DFT results

When Li$_{2}$(NH$_{3}$)$_{2}$Te(001) (C2/m, no. 12) is calculated with HSE06, as a correction to r²SCAN+rVV10, the HSE06 depth of the valence band maximum below the vacuum level is 3.17 eV and the electron affinity (EA) from the HSE06 hybrid functional is 0.01 eV.
We ran HSE06, as a correction to r²SCAN+rVV10 on InSbSe$_{3}$(001) (Pnma, no. 62) and found that its HSE06 depth of the valence band maximum below the vacuum level is 5.90 eV and its HSE06 electron affinity of the most stable surface is 4.41 eV.
We ran HSE06, as a correction to r²SCAN on Nb$_{3}$V$_{5}$O$_{20}$(110) (P4, no. 75) (remark: a learned potential puts a cut that couldn't be used 0.47 J/m² lower) and found that its HSE06 depth of the valence band maximum below the vacuum level is 8.88 eV and its electron affinity (EA) from the HSE06 hybrid functional is 5.91 eV.
When Bi$_{2}$Mo$_{5}$O$_{18}$(001) (C2, no. 5) is calculated with HSE06, as a correction to r²SCAN+rVV10, the HSE06 depth of the valence band maximum below the vacuum level is 9.82 eV and the electron affinity (EA) from the HSE06 hybrid functional is 6.46 eV.
When wolframite-type scandium tantalate(010) (P2/c, no. 13) (against: SiC) is calculated with HSE06, as a correction to r²SCAN, the HSE06 depth of the valence band maximum below the vacuum level is 8.11 eV and the electron affinity (EA) from the HSE06 hybrid functional is 2.28 eV.
When ZnInGa$_{2}$As$_{3}$Te(010) (Pmn2$_{1}$, no. 31) is calculated with HSE06, as a correction to r²SCAN+rVV10, the HSE06 depth of the valence band maximum below the vacuum level is 5.09 eV and the electron affinity (EA) from the HSE06 hybrid functional is 4.03 eV.
When Be$_{2}$V$_{2}$O$_{7}$(001) (P-1, no. 2) is calculated with HSE06, as a correction to r²SCAN+rVV10, the HSE06 depth of the valence band maximum below the vacuum level is 9.16 eV and the HSE06 electron affinity of the most stable surface is 6.30 eV.
When Cd$_{2}$(OH)$_{2}$ClF(010) (Pmc2$_{1}$, no. 26) (against: Si) is calculated with HSE06, as a correction to r²SCAN+rVV10, the HSE06 depth of the valence band maximum below the vacuum level is 8.05 eV and the electron affinity (EA) from the HSE06 hybrid functional is 3.93 eV.